Within SCAN+rVV10, Mg2AuZn3 (space group R-3m) is found to have an average volume per atom of 15.9 Å3/atom.
Within DFT-r2SCAN, kesterite Ag2ZnGeS4 (space group I-4) is found to have an average volume per atom of 21.5 Å3/atom.